Computed values

HSE12s gives the (100) surface of Ba2Sr8Mg (C2/m) (8.3 Å film) a theoretical electronic band gap of 0.00 eV.
BLYP gives HfZrTaWSi2 (Pmn21) (remark: doubtful: it includes the strain energy of another functional's geometry) an enthalpy of mixing ΔH_mix from the Pmn21 end members Hf2TaWSi2 and Zr2TaWSi2 of 0.057 meV/atom.